Computed values

compound  space group  functional  remark  result
I-42d SiO2(001) on P213 RuSi(100)  -  r2SCAN+rVV10 with HSE06 band edges  -  valence band offset of SiO2 with respect to RuSi -3.37 eV; conduction band offset of SiO2 with respect to RuSi 3.76 eV
Im-3m Fe (110)/P42/nmc HfO2 (100)  -  r2SCAN+rVV10 with HSE06 band edges  this method failed a lab check: a barrier's change between two metals on one substrate  Schottky barrier height for electrons 1.55 eV; Schottky barrier height for holes 4.75 eV
Fe (110)/β-gallia-type Ga2O3 (010) interface  -  r2SCAN+rVV10  -  equilibrium interfacial distance d0 1.46 angstrom
P-1 HfZrO4(001) [baddeleyite (001)] on P4/nmm BiOF(001)  -  r2SCAN+rVV10 with HSE06 band edges  -  valence band offset of HfZrO4 with respect to BiOF 0.365 eV; conduction band offset of HfZrO4 with respect to BiOF 1.53 eV
P63mc ZnO (10-10)/Pnma Mg2SiO4 (101) junction  -  r2SCAN+rVV10  -  ideal work of separation (W_sep) 1.78 J/m^2; closest atomic contact across the interface 1.93 angstrom; interfacial dipole energy 1.41 eV
Fm-3m Pt (111)/Pnma SrV2O6 (100) junction  -  r2SCAN+rVV10  -  closest atomic contact across the interface 1.99 angstrom; interfacial dipole energy -0.429 eV
rock-salt CaO  Fm-3m  r2SCAN+rVV10  -  magnetic moment 0.00 μB per atom
Im-3m W(111) on Fd-3m Si(111), fit 2  -  r2SCAN+rVV10  this method failed a lab check: work of separation  ideal work of separation (W_sep) 4.72 J/m^2
MoxW1−xSe2 (x = 0.75)/WSTe heterobilayer  -  HSE06 with r2SCAN's spin-orbit shift  -  computed band gap Eg of WSTe 1.65 eV; computed band gap Eg of Mo0.75W0.25Se2 1.78 eV
GaCo6Ge (112) surface  P4/mmm, No. 123  DFT (r2SCAN)  -  specific surface energy 1.81 J/m^2
Pm-3m CuAu3 (100)/R-3m LaCuO2 (01-12) junction  -  r2SCAN+rVV10  -  closest atomic contact across the interface 1.94 angstrom; interfacial dipole energy 1.77 eV
P63/mmc Ru(0001) on Immm Rb2PtS2(011)  -  r2SCAN+rVV10  this method failed a lab check: work of separation  ideal work of separation (W_sep) 0.943 J/m^2
P4/mmm TiAlN2 (001) [rock salt (100)]/Pm-3m TiRu (110) junction  -  r2SCAN+rVV10  -  ideal work of separation (W_sep) 3.60 J/m^2; closest atomic contact across the interface 2.50 angstrom; contact potential Vc -1.88 eV
GaSe on HfSe2  -  r2SCAN+rVV10 with HSE06 band edges  -  conduction band offset of GaSe with respect to HfSe2 1.37 eV
Np4Ru7Sb6  Im-3m  DFT (r2SCAN)  -  mean atomic volume 19.9 Å^3/atom
Pm-3m AuZn (100)/P4/mbm KAlF4 (001) junction  -  r2SCAN+rVV10  this method failed a lab check: work of separation  ideal work of separation (W_sep) 0.261 J/m^2
Fm-3m Au (110)/Ima2 Ba2In2O5 (100) junction  -  r2SCAN+rVV10  -  closest atomic contact across the interface 2.08 angstrom; interfacial dipole energy -0.0464 eV
I4/mcm BaTe2 (112)/Fd-3m Ge (110) heterostructure  -  r2SCAN+rVV10 with HSE06 band edges  -  valence band offset of BaTe2 with respect to Ge -0.746 eV; conduction band offset of BaTe2 with respect to Ge -0.337 eV
Fm-3m Rb2Se (111)/Fm-3m ZrO2 (111) heterostructure  -  r2SCAN+rVV10 with HSE06 band edges  -  valence band offset of Rb2Se with respect to ZrO2 4.14 eV; conduction band offset of Rb2Se with respect to ZrO2 1.78 eV
I41/amd NbBO4 (110)/P-4m2 Si3Ge (210) [diamond structure (310)] junction  -  r2SCAN+rVV10  -  ideal work of separation (W_sep) 1.29 J/m^2; closest atomic contact across the interface 1.67 angstrom; interfacial dipole energy 0.447 eV
Pmc21 AlGaN2 (110) [wurtzite (10-10)]/Fdd2 Ba3P4 (010) junction  -  r2SCAN+rVV10  -  ideal work of separation (W_sep) 1.13 J/m^2; closest atomic contact across the interface 2.53 angstrom; interfacial dipole energy 2.05 eV
P63mc InN (0001)A/P-3m1 Pr2O2Se (0001) junction  -  r2SCAN+rVV10  -  ideal work of separation (W_sep) 1.70 J/m^2; closest atomic contact across the interface 2.10 angstrom
monolayer SnS on ZrN(100)  -  r2SCAN+rVV10 with HSE06 band edges  this method failed a lab check: a barrier's change between two contacts, against spectra  Schottky barrier height for electrons 0.186 eV; Schottky barrier height for holes 1.95 eV
C2/c ZnSiO3 (110)/R-3m RbSmO2 (0001) junction  -  r2SCAN+rVV10  -  ideal work of separation (W_sep) 0.270 J/m^2; closest atomic contact across the interface 2.91 angstrom; interfacial dipole energy 2.23 eV
Pm-3m SrTiO3 (100)/Amm2 BaTiO3 (100) junction  -  r2SCAN+rVV10  -  ideal work of separation (W_sep) 2.97 J/m^2; closest atomic contact across the interface 1.92 angstrom; interfacial dipole energy -2.76 eV
Fm-3m Co2FeSi (110)/Fd-3m LaRh2 (110) junction  -  r2SCAN+rVV10  -  ideal work of separation (W_sep) 3.51 J/m^2; closest atomic contact across the interface 2.35 angstrom; contact potential Vc 1.16 eV
Fd-3m NdPt2 (111)/Fm-3m Cu (111) junction, coincidence cell 4  -  r2SCAN+rVV10  -  ideal work of separation (W_sep) 2.96 J/m^2; closest atomic contact across the interface 2.44 angstrom; contact potential Vc -0.793 eV
P6/mmm YB2 (11-20)/Pbca PdSe2 (001) junction  -  r2SCAN+rVV10  this method failed a lab check: work of separation  ideal work of separation (W_sep) 1.79 J/m^2
Fm-3m Cu(100) on Fdd2 Sr3P4(110)  -  r2SCAN+rVV10  this method failed a lab check: work of separation  ideal work of separation (W_sep) 1.51 J/m^2
Ga4CaO7  C2/c, No. 15  DFT (r2SCAN)  -  elastic shear modulus 37 GPa; Young modulus 99 GPa
Fm-3m Cu (100)/C2/c MgGeO3 (110) junction, coincidence cell 2  -  r2SCAN+rVV10  -  closest atomic contact across the interface 1.99 angstrom; interfacial dipole energy 0.344 eV
P4/mcc TaTe4(100) on I-4 BAsO4(100)  -  r2SCAN+rVV10  this method failed a lab check: work of separation  ideal work of separation (W_sep) 0.170 J/m^2